Simulation summary

NbRuV2 (P4/mmm)
functional: r2SCAN
product of resistivity and electron mean free path along the least favourable axis: 10.0 ×10⁻¹⁶ Ω m²

C2F3LiN4Pr2 (C2/c)
functional: r2SCAN
electron DOS effective mass: 1.3 m0
N_c at room temperature: 3.9e+19 cm⁻³
ΔE to next CB: 0.58 eV
hole effective mass: 5.4 m0
m_dh*: 8.0 m0
effective density of states for holes at room temperature: 5.7e+20 cm⁻³

CrCs3Sc2Te6 (C2/m)
functional: r2SCAN+rVV10
fully spin-polarised energy range at the top of the valence band: 0.07 eV
fully spin-polarised energy range at the bottom of the conduction band: 0.29 eV

GaK2Li3O4 (P21/c)
functional: r2SCAN
effective mass of holes at 5° to the c-axis: 1.4 m0
hole eff. mass (5° from bc-plane normal): 8.2 m0
m*_h,b: 13 m0

Ga3Mn2Ti3 (P-62m)
functional: r2SCAN
plasma frequency: 3.28 eV
root mean square (RMS) electron velocity on the Fermi surface: 4.08 ×10⁵ m/s
figure of merit ρ_0λ: 20.0 ×10⁻¹⁶ Ω m²
ω_p,min: 2.30 eV
Drude plasma energy (maximum over directions): 4.65 eV
resistivity–mean free path product along the best axis: 10.7 ×10⁻¹⁶ Ω m²

KO8RhS2 (C2/m)
functional: r2SCAN
m*_h,b: 1.4 m0
effective mass of holes at 3° to the c-axis: 19 m0

Cu2HfPd9 (P4/mmm)
functional: r2SCAN
free-carrier plasma energy without interband screening: 3.82 eV
plasmonic quality factor −ε_1/ε_2 at 633 nm: 0.29
solar absorptance of an opaque sample: 35 %
T_lum (film thickness 10 nm): 23 %
width of the hyperbolic frequency range: 0.00 eV
average interband ε₂ between 800 and 2500 nm: 54

Ge2SrZn2 (I4/mmm)
functional: r2SCAN
reflectivity (450 nm): 46 %
reflectivity (550 nm): 57 %
reflectivity (633 nm): 66 %
reflectivity (650 nm): 66 %

MnO6Rh2 (P42/mnm)
functional: HSE06
theoretical E_g: 0.00 eV

CuS7SiTb3 (P63)
functional: r2SCAN
electric field gradient (EFG) V_zz at copper nuclei: 9.06 ×10²¹ V/m²
quadrupole asymmetry parameter for copper: 0.00
absolute value of the nuclear quadrupole coupling constant of copper: 48.2 MHz
highest-frequency Cu NQR line: 24.1 MHz
electric field gradient (EFG) V_zz at silicon nuclei: -0.92 ×10²¹ V/m²
quadrupole asymmetry parameter for silicon: 0.00

ErPS (Pnma)
functional: r2SCAN
a-axis hole effective mass: 0.23 m0
m*_h,b: 0.41 m0
hole effective mass along [001]: 5.9 m0

Hf2Ga3Al3 (Pmmm)
functional: r2SCAN
reflectivity (450 nm): 52 %
reflectivity (550 nm): 49 %
reflectivity (633 nm): 56 %
reflectivity (650 nm): 58 %